Calculated properties

* BiZr3Te (space group P2_1/m, No. 11): r2SCAN+rVV10 nearest neighbours (Zr–Te) 2.96 Å, nearest neighbours (Zr–Bi) 2.99 Å
* Pd9Ni2Mn (space group P4/mmm, No. 123): r2SCAN nearest neighbours (Ni–Pd) 2.69 Å, nearest neighbours (Pd–Pd) 2.71 Å, nearest neighbours (Mn–Pd) 2.72 Å
* CrF5 (space group P21): r2SCAN+U+rVV10 nearest neighbours (Cr–F) 1.69 Å
* CaPu2F11 (space group Ibam): r2SCAN+U nearest neighbours (Pu–F) 2.11 Å, nearest neighbours (Ca–F) 2.36 Å
* Pr3Si2S8Cl (space group C2/c): r2SCAN nearest neighbours (Si–S) 2.11 Å, nearest neighbours (Pr–S) 2.90 Å, nearest neighbours (Pr–Cl) 2.92 Å
* NpInLiBr6 (space group P-31c, No. 163): r2SCAN+U nearest neighbours (Li–Br) 2.77 Å, nearest neighbours (Np–Br) 2.78 Å, nearest neighbours (In–Br) 3.26 Å
* RhNi3Ca2As4 (space group P-4m2, No. 115): r2SCAN nearest neighbours (Ni–As) 2.33 Å, nearest neighbours (Rh–As) 2.48 Å, nearest neighbours (Ca–As) 3.12 Å
* Ir2La3Si4 (space group C2/m, No. 12): r2SCAN nearest neighbours (Ir–Si) 2.37 Å, nearest neighbours (La–Si) 3.04 Å
* Ru5Nb2Ge (space group Pbam, No. 55): r2SCAN nearest neighbours (Ru–Ge) 2.54 Å, nearest neighbours (Nb–Ru) 2.65 Å
* Sn5InAu4 (space group Immm, No. 71): r2SCAN nearest neighbours (Au–Sn) 2.73 Å, nearest neighbours (Au–In) 2.81 Å
* InZn2Zr4 (space group Cc, No. 9): r2SCAN nearest neighbours (Zr–Zn) 2.67 Å, nearest neighbours (Zr–In) 2.97 Å
* AuRa2 (space group Pnnm, No. 58): r2SCAN nearest neighbours (Ra–Au) 3.38 Å